PBE predicts that anatase titanium dioxide (space group No. 141) (applied [110]–[001] shear of +4.5%) has a strain energy E_s of 2.749 meV atom⁻¹ and a τ of 1.752 GPa.
Stillinger-Weber (force field) gives ordered Cd0.5Zn0.5S (space group No. 160) (applied [11-20]–[1-100] shear of +3.38%) a strain energy E_s of 3.431 meV atom⁻¹ and a τ of 1.446 GPa.
SevenNet-l3i5 (machine-learned potential) gives L10 NiFe (space group P4/mmm) (-1% biaxial strain in the (001) plane) a strain energy E_s of 1.541 meV atom⁻¹ and a half-trace of the in-plane stress tensor (compression negative) of -2.260 GPa.
CHGNet 0.3.0 (machine-learned potential) gives VTaSe4 (space group Cmmm) (+1.5% uniaxial strain along [001]) a strain energy E_s of 0.333 meV atom⁻¹ and a σ (uniaxial, tension positive) of 0.262 GPa.
PET-OMat-S+D3(BJ) (machine-learned potential) predicts that a sheet of InGaSe2 (+1% uniaxial strain along a shortest lattice vector) has a strain energy E_s of 0.530 meV atom⁻¹ and a uniaxial membrane stress (negative in compression) of 0.520 N/m.
r²SCAN+rVV10 predicts that ordered Cd0.5Hg0.5Se0.5Te0.5 (space group No. 25) (-2% isotropic strain within the (001) plane) has a strain energy E_s of 3.203 meV atom⁻¹ and a half-trace of the in-plane stress tensor (compression negative) of -0.804 GPa.
MACE-MPA-0 (machine-learned potential) gives ordered Sc0.5In0.5N (space group No. 12) (+3% isotropic strain within the (001) plane) a strain energy E_s of 19.93 meV atom⁻¹ and a half-trace of the in-plane stress tensor (compression negative) of 8.193 GPa.
r²SCAN+rVV10 gives copper(I) iodide-V (ε = +2% along [110], all other strain components zero) a strain energy E_s of 0.669 meV atom⁻¹ and a σ (uniaxial, tension positive) of 0.562 GPa.
PET-OMat-S (machine-learned potential) gives In3GaN4 (space group P3m1) (-1.6% uniaxial strain along [0001]) a strain energy E_s of 2.471 meV atom⁻¹ and a σ (uniaxial, tension positive) of -3.210 GPa.
MACE-MPA-0 (machine-learned potential) gives Be3MnCoZn3 (space group No. 115) (applied [110]–[001] shear of +4.5%) a strain energy E_s of 6.884 meV atom⁻¹ and a τ of 4.448 GPa.
PBE predicts that α-lithium nitride (+2% isotropic strain within the (0001) plane) has a strain energy E_s of 3.969 meV atom⁻¹ and a half-trace of the in-plane stress tensor (compression negative) of 2.747 GPa.
PBE predicts that Ba2TiSnO6 (space group Amm2) (+1% uniaxial strain along [001]) has a strain energy E_s of 0.605 meV atom⁻¹ and a σ (uniaxial, tension positive) of 1.632 GPa.
HSE06 gives AlGa2SbAs2 (space group No. 156) (+2% isotropic strain within the (10-10) plane) (remark: doubtful: it includes the strain energy of another functional's geometry) a strain energy E_s of 10.75 meV atom⁻¹.
PBEsol predicts that ordered In0.8Al0.2As (space group No. 119) (-1.6% uniaxial strain parallel to [100]) has a strain energy E_s of 1.760 meV atom⁻¹ and a σ (uniaxial, tension positive) of -1.262 GPa.
PBE predicts that ordered Hf0.5Zr0.5Ge2SiO8 (space group No. 12) (-2.25% isotropic strain within the (001) plane) (remark: doubtful: it includes the strain energy of another functional's geometry) has a strain energy E_s of 22.43 meV atom⁻¹.
PET-OMAD-S (machine-learned potential) predicts that ordered W0.5Mo0.5Al5 (space group No. 149) (+1% isotropic strain within the (0001) plane) has a strain energy E_s of 2.356 meV atom⁻¹ and a half-trace of the in-plane stress tensor (compression negative) of 2.459 GPa.
MACE-MPA-0 (machine-learned potential) predicts that RuFe (space group No. 8) (-0.5% isotropic strain within the (001) plane) has a strain energy E_s of 0.537 meV atom⁻¹ and a half-trace of the in-plane stress tensor (compression negative) of -1.382 GPa.
PBEsol predicts that moganite (SiO2) (space group C2/c) (+1% uniaxial strain along [001]) has a strain energy E_s of -0.003 meV atom⁻¹ and a σ (uniaxial, tension positive) of 0.517 GPa.
Stillinger-Weber (force field) predicts that ordered Zn0.75Hg0.25Se (space group No. 6) (-1% isotropic strain within the (010) plane) has a strain energy E_s of 1.613 meV atom⁻¹ and a half-trace of the in-plane stress tensor (compression negative) of -1.087 GPa.
GFN1-xTB (tight binding) gives InGa2As3 (space group Imm2) (+1% biaxial strain in the (010) plane) a strain energy E_s of 1.609 meV atom⁻¹ and a half-trace of the in-plane stress tensor (compression negative) of 1.064 GPa.
PBE+D3 predicts that Sb2Se2Te (space group R3m) (+2% biaxial strain in the (0001) plane) has a strain energy E_s of 5.637 meV atom⁻¹ and a half-trace of the in-plane stress tensor (compression negative) of 1.549 GPa.
PBEsol predicts that AgAl3 (space group C2/m) (-1.6% biaxial strain in the (001) plane) has a strain energy E_s of 3.215 meV atom⁻¹ and a half-trace of the in-plane stress tensor (compression negative) of -2.149 GPa.
LDA gives ScInSi2O7 (space group C2) (+2% uniaxial strain along [010]) a strain energy E_s of 1.686 meV atom⁻¹ and a σ (uniaxial, tension positive) of 2.369 GPa.
PBE gives In2GaSb3 (space group No. 6) (ε = +3% along [001], all other strain components zero) a strain energy E_s of 6.983 meV atom⁻¹ and a σ (uniaxial, tension positive) of 2.165 GPa.